First-principles data

When C10H6Br2Cl2CuI2N2 [C2/c, no. 15] is calculated with r2SCAN+rVV10, the V/N is 15.9 Å³/atom. We ran r²SCAN on Rb3Ca2RhO6 [C2/m, no. 12] and found that its V/N is 15.7 Å³/atom. We ran r2SCAN+rVV10 on ordered Hf0.5Zr0.5Bi2 [I422, no. 97] and found that its V/N is 26.1 Å³/atom. When NaGaNb(PO4)3 [R3c, no. 161] is calculated with r²SCAN, the V/N is 12.9 Å³/atom.